First-principles data

We ran r²SCAN-D4//ωB97X-D3(BJ) on the gas-phase dissociative ionization e⁻ + GaCl(OiPr) → GaCl⁺ + OiPr + 2 e⁻ (remark: not checked against measurements) and found that its thermodynamic threshold (T = 0 K) is 11.45 eV.
When the gas-phase dissociative ionization e⁻ + CpH → C5H5 (SMILES [C]1=CCC=C1) + H⁺ + 2 e⁻ (parent molecule: cyclopentadiene) is calculated with ωB97M-V//ωB97X-D3(BJ), the thermodynamic threshold (T = 0 K) is 18.41 eV.
We ran PBE0-D3(BJ)//ωB97X-D3(BJ) on H⁻ formation from gaseous CHF$_{3}$ by electron-induced ion-pair dissociation, leaving CF$_{3}$⁺ (remark: not checked against measurements) and found that its thermodynamic threshold (T = 0 K) is 12.82 eV.
When the dissociative (e,2e) ionization of gas-phase SnH(NH$_{2}$)$_{3}$ to NH$_{2}$⁺ and neutral SnH(NH$_{2}$)$_{2}$ is calculated with B2GP-PLYP-D3(BJ)//ωB97X-D3(BJ) (remark: not checked against measurements), the thermodynamic threshold (T = 0 K) is 14.20 eV.
We ran PBE0-D3(BJ)//ωB97X-D3(BJ) on the gas-phase dissociative electron attachment e⁻ + MeCpH → C5H5⁻ (SMILES [C]1=CC=CC1) + CH3 (parent molecule: 1-methylcyclopentadiene) (remark: not checked against measurements) and found that its thermodynamic threshold (T = 0 K) is 3.46 eV.
We ran PBE0-D3(BJ)//ωB97X-D3(BJ) on the gas-phase dissociative ionization e⁻ + InH(NEt2) → In(NEt2)⁺ + H + 2 e⁻ (remark: not checked against measurements) and found that its thermodynamic threshold (T = 0 K) is 7.64 eV.
When the gas-phase dissociative ionization e⁻ + 4-MeC6H4NH2 → C7H8N⁺ (SMILES Cc1ccc([NH])cc1) + H + 2 e⁻ (parent molecule: 4-methylaniline) is calculated with PBE0-D3(BJ)//ωB97X-D3(BJ), the thermodynamic threshold (T = 0 K) is 11.38 eV.
When the gas-phase dissociative electron attachment e⁻ + GeMe2(SiH3) → GeMe(SiH3) + CH3⁻ is calculated with B2GP-PLYP-D3(BJ)//ωB97X-D3(BJ) (remark: not checked against measurements), the thermodynamic threshold (T = 0 K) is 2.30 eV.
We ran PBE0-D3(BJ)//ωB97X-D3(BJ) on the gas-phase ion-pair formation e⁻ + Mo(NtBu)(NMe2) → Mo(NtBu)⁺ + NMe2⁻ + e⁻ (remark: not checked against measurements) and found that its thermodynamic threshold (T = 0 K) is 8.97 eV.
We ran PBE0-D3(BJ)//ωB97X-D3(BJ) on Cl⁻ formation from gaseous YCl$_{2}$ by electron-induced ion-pair dissociation, leaving YCl⁺ (remark: not checked against measurements) and found that its thermodynamic threshold (T = 0 K) is 7.95 eV.
We ran PBE0-D3(BJ)//ωB97X-D3(BJ) on the gas-phase dissociative ionization e⁻ + GeCl4(NMe3) → GeCl3(NMe3) + Cl⁺ + 2 e⁻ (remark: not checked against measurements) and found that its thermodynamic threshold (T = 0 K) is 16.13 eV.
When the gas-phase dissociative electron attachment e⁻ + TaCl4(OSiMe3) → TaCl4⁻ + OSiMe3 is calculated with B2GP-PLYP-D3(BJ)//ωB97X-D3(BJ) (remark: not checked against measurements; a ground state's spin is unsure), the thermodynamic threshold (T = 0 K) is 3.44 eV.
We ran ωB97M-V//ωB97X-D3(BJ) on the reaction IrO$_{2}$F(g) + e⁻ → IrO$_{2}$⁻(g) + F(g) (remark: not checked against measurements) and found that its thermodynamic threshold (T = 0 K) is 0.44 eV.
We ran PBE0-D3(BJ)//ωB97X-D3(BJ) on the BI$_{2}$ + Br⁻ channel of DEA to gaseous BBrI$_{2}$ (remark: not checked against measurements) and found that its thermodynamic threshold (T = 0 K) is 0.87 eV.
When fragmentation of the vapor-phase tetrahydrofuran adduct BBr$_{3}$·THF on electron capture into a neutral bromine atom and [BBr$_{2}$·THF]⁻ (a cluster of weakly bound fragments) (thf: tetrahydrofuran) is calculated with PBE0-D3(BJ)//ωB97X-D3(BJ) (remark: not checked against measurements), the thermodynamic threshold (T = 0 K) is 3.22 eV.
When the gas-phase ion-pair formation e⁻ + AlH2(hmds) → AlH2⁺ + hmds⁻ + e⁻ (hmds: bis(trimethylsilyl)amido) is calculated with r²SCAN-D4//ωB97X-D3(BJ) (remark: not checked against measurements), the thermodynamic threshold (T = 0 K) is 9.32 eV.
When the gas-phase dissociative ionization e⁻ + SiH2(OEt) → SiH(OEt) + H⁺ + 2 e⁻ is calculated with PBE0-D3(BJ)//ωB97X-D3(BJ) (remark: not checked against measurements), the thermodynamic threshold (T = 0 K) is 16.02 eV.
We ran r²SCAN-D4//ωB97X-D3(BJ) on the reaction Ir(CO)(PF$_{3}$)(g) + e⁻ → Ir(PF$_{3}$)⁻(g) + CO⁺(g) + e⁻ (remark: not checked against measurements; includes a large, rough spin-orbit shift; a ground state's spin is unsure) and found that its thermodynamic threshold (T = 0 K) is 14.85 eV.
When the reaction RuFCl(g) + e⁻ → RuCl⁻(g) + F(g) is calculated with ωB97M-V//ωB97X-D3(BJ) (remark: not checked against measurements), the thermodynamic threshold (T = 0 K) is 3.48 eV.
We ran CCSD(T)//ωB97X-D3(BJ) on the gas-phase dissociative electron attachment e⁻ + ZnI2 → ZnI⁻ + I (remark: not checked against measurements) and found that its thermodynamic threshold (T = 0 K) is 0.90 eV.
When the gas-phase dissociative ionization e⁻ + Zr(tBu)Cl3 → Zr(tBu)Cl2⁺ + Cl + 2 e⁻ is calculated with B2GP-PLYP-D3(BJ)//ωB97X-D3(BJ) (remark: not checked against measurements), the thermodynamic threshold (T = 0 K) is 11.63 eV.
When the reaction SiHFClBr(g) + e⁻ → SiFClBr⁻(g) + H(g) is calculated with CCSD(T)//ωB97X-D3(BJ) (remark: not checked against measurements), the thermodynamic threshold (T = 0 K) is 1.10 eV.
We ran r²SCAN-D4//ωB97X-D3(BJ) on the gas-phase dissociative electron attachment e⁻ + VO2Cl → VOCl + O⁻ (remark: not checked against measurements) and found that its thermodynamic threshold (T = 0 K) is 4.52 eV.
We ran ωB97M-V//ωB97X-D3(BJ) on the gas-phase dissociative electron attachment e⁻ + MgCl(OtBu) → Mg(OtBu)⁻ + Cl (remark: not checked against measurements) and found that its thermodynamic threshold (T = 0 K) is 3.56 eV.